Calculated properties

Task: estimate the harmonic transition-state theory on rev-vdW-DF2 result for the reaction Mo((CH3)3CN)2* + O* → Mo(CH3C(CH2)(CH3)N)((CH3)3CN)* + OH* on Mo(111) (remark: this method missed its lab check on barriers).
Answer: log10 of the forward rate constant in s⁻¹ (200 °C, per site at unit coverages) 3.8, log10 of the forward rate constant in s⁻¹ (300 °C, per site at unit coverages) 5.4, log10 of the forward rate constant in s⁻¹ (400 °C, per site at unit coverages) 6.5 and log10 of the backward rate constant in s⁻¹ (300 °C, per site at unit coverages) 9.2

Task: estimate the PBEsol ΔSCF on HSE06+D3(BJ) geometries result for an O atom (bonded to 1 H at 0.95 Å and 2 Al at 1.77 to 1.98 Å; 3.0 Å from the defect's centre; 2.2 Å into the amorphous Al2O3 from the interface) at an O dangling bond (backed by one Al) with F in place of the O (charge 0; 0.8 Å into the amorphous Al2O3 from the interface) in a stack of amorphous Al2O3 on single-layer MoS2 (remark: atoms' shifts narrowly missed their lab check; one small model of the interface).
Answer: core-level O 1s binding-energy shift (relative to the mean line inside the amorphous Al2O3 without the defect) 1.48 eV, initial-state part of the O 1s shift (relative to the mean line inside the amorphous Al2O3 without the defect) 0.94 eV and final-state (screening) part of the O 1s shift (relative to the mean line inside the amorphous Al2O3 without the defect) 0.54 eV

Task: estimate the PBEsol (partly with r2SCAN force constants) + T-matrix and Boltzmann transport result for a calcium substitutional on zinc in rhombohedral indium gallium zinc oxide (R3m) (direction-averaged, ordered cell, neutral charge state) (remark: the same calculation in r2SCAN missed its lab check; the real, disordered material conducts heat much less well).
Answer: lattice thermal conductivity at 300 K (1e17 defects/cm³) 23.2 W/(m K), lattice thermal conductivity at 300 K (1e18 defects/cm³) 23.2 W/(m K), lattice thermal conductivity at 300 K (1e19 defects/cm³) 23.0 W/(m K), lattice thermal conductivity at 300 K (1e20 defects/cm³) 21.1 W/(m K) and lattice thermal conductivity at 300 K (1e21 defects/cm³) 14.1 W/(m K)

Task: estimate the RPBE on r2SCAN geometries result for an iridium substitutional on copper in tetragonal copper dialuminide (I4/mcm) (remark: not checked against measurements).
Answer: solution energy (against bulk Ir and bulk Cu) -1.55 eV

Q: What does rev-vdW-DF2 give for BN(C(CH3)(NCH3))(CH3)* on Ni(111)?
A: The net Bader charge on the adsorbate is 0.10 e, the work function change on adsorption (one adsorbate per 0.85 nm²) is -1.91 eV and the highest harmonic wavenumber of the adsorbate is 3080 cm-1.

Q: What does r2SCAN+rVV10 give for (cyclopentadienyl)tris(dimethylamido)hafnium adsorbed on a full inhibitor layer of acetic acid (bound by AcOH + OH* → C2H3O2* + H2O; 3.4 per nm²), less one molecule per cell, on amorphous SiO2 with 4.1 OH per nm² (1.45 nm² cell) (remark: not checked against measurements; one patch of a glass that a learned potential made; the slab has a lower form)?
A: The molecular adsorption energy (negative if bound) is -0.92 eV.

Q: What does RPBE give for Ag at the (10-12)[1-210] symmetric tilt grain boundary in hcp Ru (1.46 solute atoms per nm²) (remark: the same calculation in r2SCAN missed its lab check)?
A: The segregation energy from its most stable site in bulk Ru (negative if bound) (most stable site) is -0.62 eV.

Q: What does r²SCAN give for wurtzite GaN co-doped with Mg (8.33% of cation sites) and Ta (4.17% of cation sites) (no applied stress, one SQS realization with cell contents Ga42Mg4Ta2N48) (remark: not checked against measurements)?
A: The electromechanical coupling kt² is 2.1 %.

Q: What does a collision-limit estimate on PBE0-D3(BJ) give for the gas-phase reaction Hf(nBu)(NMe2)3 → Hf(NMe2)3 + nBu (remark: not checked against measurements)?
A: The log10 of an upper bound on the high-pressure rate constant in s⁻¹ (200 °C) is -13.1, the log10 of an upper bound on the high-pressure rate constant in s⁻¹ (300 °C) is -7.2 and the log10 of an upper bound on the high-pressure rate constant in s⁻¹ (400 °C) is -3.1.

Task: estimate the r²SCAN result for a native silicon interstitial in orthorhombic titanium monosilicide (Pnma).
Answer: relaxation volume (192-site supercell) 17.9 Å³, distance from the defect atom to the nearest Ti atom 2.32 Å and Bader charge of the Si defect atom -1.01 e

Task: estimate the BEEF-vdW on rev-vdW-DF2 geometries result for an ordered monolayer of the alcohol C12H26O (R-OH → RO* + H*, R = dodecyl, H* on a surface anion) on (001) face of bare monoclinic HfO2 (1-molecule cell, 3.79 molecules/nm²) (remark: this kind of calculation missed its lab check; such changes were mostly too negative).
Answer: change in work function on coating (the step in the vacuum level, with no band bending) -1.48 eV

Q: What does ωB97M-V//ωB97X-D3(BJ) give for the gas-phase complex formed between MoO2Br2 and cyclic NHSiH2NHSiH2 before they react to yield MoO2(NHSiH2NHSiH2Br)Br (singlet; second reactant: a molecular model of a silazane ring of two Si; surface modeled: silicon nitride) (remark: not checked against measurements; a structure keeps a stray imaginary mode)?
A: The enthalpy at 298 K relative to the separated reactants is -56.0 kJ/mol.

Task: estimate the harmonic transition-state theory on optB88-vdW//rev-vdW-DF2 result for C2H5* + O* → C2H4* + OH* on Pt(111) (remark: the same calculation in rev-vdW-DF2 missed its lab check on barriers).
Answer: log10 of the forward rate constant in s⁻¹ (200 °C, per site at unit coverages) -0.4, log10 of the forward rate constant in s⁻¹ (300 °C, per site at unit coverages) 1.8, log10 of the forward rate constant in s⁻¹ (400 °C, per site at unit coverages) 3.3 and log10 of the backward rate constant in s⁻¹ (300 °C, per site at unit coverages) 0.6

Task: estimate the CCSD(T)//ωB97X-D3(BJ) result for dissociative electron capture by gaseous SbF4 to give SbF3 + F⁻ (remark: not checked against measurements).
Answer: thermochemical threshold energy at 0 K -1.64 eV

Task: estimate the rev-vdW-DF2 result for a bilayer of MoSSe (Se-Mo-S from the bottom) on MoSSe (S-Mo-Se from the bottom) in AbA AbA stacking (site order: bottom to top, uppercase = anion) (remark: not checked against measurements; sensitive to the choice of valence shells).
Answer: energy relative to AbA BcB stacking 67.82 meV per unit cell and interlayer spacing between the facing atomic planes 3.798 Å

Task: estimate the rev-vdW-DF2 result for Mo(N(CH3)2)4 adsorbed on Mo/Si-terminated tetragonal MoSi2(110) (remark: this method missed its lab check on binding energies).
Answer: harmonic free energy of adsorption at 10 Pa (200 °C) -2.18 eV, harmonic free energy of adsorption at 10 Pa (300 °C) -1.77 eV and harmonic free energy of adsorption at 10 Pa (400 °C) -1.37 eV

Task: estimate the transition-state theory on HSE06-D3(BJ)//r2SCAN+rVV10 result for the reaction Mo(C6H6)2 → Mo(C6H6)* + C6H6 on Si(100)-2×1:H, with a single H on every dimer atom (at a gas pressure of 10 Pa, in a 1.18 nm² simulation cell) (remark: not checked against measurements; other bonds change too).
Answer: Arrhenius activation energy of desorption of the gaseous product (250 °C) 0.37 eV and log10 of the rate constant of desorption of the gaseous product in s⁻¹ (250 °C) 11.5

Task: estimate the ωB97M-V//ωB97X-D3(BJ) result for gaseous CrCl3 (name: chromium trichloride) (remark: spin-contaminated).
Answer: Cr 3d share of the orbital emptied by vertical ionization 56 %, Cl 3p share of the orbital emptied by vertical ionization 41 % and root-mean-square radius of the orbital emptied by vertical ionization 1.5 Å

Task: estimate the HISS result for interstitial hydrogen in orthorhombic disilicon dinitride oxide (Cmc21) (total spin moment of 0 μB in the +1 charge state and 1 μB in the 0 charge state) (remark: a lower electronic state was found; one charge is never the lowest (negative U); one vibration describes it poorly; such values missed their lab check).
Answer: Huang Rhys factor (charge +1, from the geometry of charge 0) 17, effective phonon energy (charge +1, along the +1/0 configuration coordinate) 354 meV and effective phonon energy (charge 0, along the +1/0 configuration coordinate) 63 meV

Task: estimate the r2SCAN+rVV10 on rev-vdW-DF2 geometries result for an ordered monolayer of the thiol C11H24OS (R-SH → RS* + H*, R = 11-hydroxyundecyl, H* on a surface anion) on bare (111) surface of Cu2O (remark: this kind of calculation missed its lab check; a non-stoichiometric surface may be more stable; at one density or more, the molecules pull a cation off the surface, and may etch it; at one density or more, includes a rearrangement of the surface).
Answer: packing density with the lowest energy per molecule (out of 3.23 and 4.84) 4.84 molecules/nm²

Task: estimate the r²SCAN result for a silver substitutional on silicon in 4H-silicon carbide (P63mc) (global-minimum configuration found for each charge state) (remark: the spin is unsure; not checked against measurements).
Answer: relaxation volume (charge -1, Fermi level at the valence band top) 9.2 Å³, relaxation volume (charge -1, Fermi level at the conduction band bottom) 8.9 Å³, slope of the formation energy with tensile biaxial strain in the (001) plane (charge -1, Fermi level at the valence band top) -135 meV/% and slope of the formation energy with tensile strain under uniaxial stress along [100] (charge -1, Fermi level at the valence band top) -54 meV/%

Q: What does r²SCAN give for an H atom (of a hydroxyl; nearest O at 0.995 and 1.72 Å; its O has Zn at 1.99 Å (which has 4 O), Zn at 2.01 Å (4 O), Zn at 2.02 Å (4 O)) at interstitial H (charge +1; as a hydroxyl; nearest metals Zn at 2.5 Å, Zn at 2.5 Å, Zn at 2.5 Å, Zn at 2.6 Å and Zn at 2.7 Å) in a-InZnO (In:Zn = 1:3) (remark: such values missed their lab check, which had only other elements; a learned potential made the glass)?
A: The quadrupole coupling C_Q of ²H is 0.208 MHz and the field-gradient asymmetry η is 0.02.

Task: estimate the HISS result for hydrogen interstitial near the heterointerface of an amorphous HfO2 film on amorphous InGa3Zn2O8 (3.3 Å into the amorphous InGa3Zn2O8 from interface 2, bonded to 1 O at charge +1, bonded to 1 O at charge -1, Fermi level at the VBM of amorphous InGa3Zn2O8, against H2 molecules) (remark: one site in one model; includes a wider rearrangement of the stack; not converged with the cell's size; its depth differs with its charge; not checked against measurements).
Answer: formation energy (charge +1) -4.19 eV

Task: estimate the PBE0-D3(BJ)//ωB97X-D3(BJ) result for F⁻ formation from gaseous SiF2(NCO) by electron-induced ion-pair dissociation, leaving SiF(NCO)⁺ (remark: not checked against measurements).
Answer: thermochemical threshold energy at 0 K 11.10 eV

Task: estimate the PBE0-D3(BJ) result for gaseous Cd(OH)2.
Answer: dipole moment 1.78 D, HOMO energy -8.21 eV, calculated HOMO-LUMO gap 6.65 eV, zero-point energy 66.2 kJ/mol, standard entropy at 298 K 302 J/(mol K) and harmonic wavenumber of the strongest infrared band 649 cm-1

Q: What does PBEsol + Landauer transport give for the Σ33 (118)[1-10] symmetric tilt grain boundary in fcc Al (remark: the same calculation in r2SCAN missed its lab check)?
A: The specific resistance is 0.291 fΩ m², the mean electron reflection probability is 30.9 % and the Landauer conductance per area is 1.062 ×10¹⁵ S/m².

Q: What does HSE06 on r2SCAN+rVV10 geometries give for brookite TiO2 with 2 Gd for Ti and 1 O vacancy in 16 formula units (lowest arrangement found, stress-free, space group P1) (remark: not checked against measurements; the brookite cell is partly reconstructed; the brookite cell's phonons weren't tested; 4f levels left out)?
A: The calculated band gap is 4.33 eV.

Q: What does optB88-vdW//rev-vdW-DF2 give for the reaction Rh(acac)3* → Rh(CH3C(O)CHC(CH2)O)(acac)2* + H* on Rh(111) precovered with 5.7 CO per nm² (1.57 nm² cell, acac: acetylacetonate) (remark: the same calculation in rev-vdW-DF2 missed its lab check on clean surfaces' barriers)?
A: The activation barrier from the adsorbed reactant is 0.46 eV and the energy of the transition state less that on the clean surface, both relative to the gas is -0.22 eV.

Q: What does HSE06 on r2SCAN geometries give for an O atom (bonded to 2 Ga and 1 Zn at 1.84 to 1.97 Å) (the lower in coupling of 2 such) in amorphous In-Ga-Zn-O (In:Ga:Zn = 1:1:2) (melt-quench model no. 5, without defects) (remark: such values missed their lab check; a learned potential made the glass)?
A: The quadrupole coupling C_Q of ¹⁷O is 4.24 MHz.

Task: estimate the LAK ΔSCF on r2SCAN geometries result for a Ga atom (neighbours O at 1.82, 1.89, 1.95, 2.04 and 2.04 Å; nearest metal Ga at 3.11 Å; 2.0 Å from the defect) at an O vacancy (charge +2; the missing O was bonded to 3 Ga; nearest metals Ga at 1.7 Å, Ga at 2.0 Å, Ga at 2.0 Å, Ga at 3.0 Å and Ga at 3.5 Å) in amorphous Ga2O3 (remark: not checked against measurements; a learned potential made the glass; includes a lasting rearrangement of the glass; without the cell's charged background, about 0.2 eV higher per unit of positive charge).
Answer: core-level Ga 2p binding-energy shift (relative to its element's mean in the defect-free film) 0.22 eV

Q: What does LDA give for wurtzite AlN co-doped with Zn (16.7% of cation sites) and Si (16.7% of cation sites) ((0001)-oriented film at +2% biaxial strain, single Al32Zn8Si8N48 special quasirandom structure, monodomain) (remark: the same calculation in r2SCAN+rVV10 missed its lab check)?
A: The piezoelectric constant d33,f of a clamped film (along its normal) is 5.20 pm/V.

Q: What does harmonic transition-state theory on rev-vdW-DF2 give for the reaction Me-amd* → CH3NC(CH2)NCH3* + H* on Si-terminated CoSi2(111) (Me-amd: N,N'-dimethylacetamidinate) (remark: this method missed its lab check on barriers)?
A: The log10 of the forward rate constant in s⁻¹ (200 °C) is 4.7, the log10 of the forward rate constant in s⁻¹ (300 °C) is 6.0, the log10 of the forward rate constant in s⁻¹ (400 °C) is 6.9 and the log10 of the backward rate constant in s⁻¹ (300 °C, per site at unit coverages) is 7.7.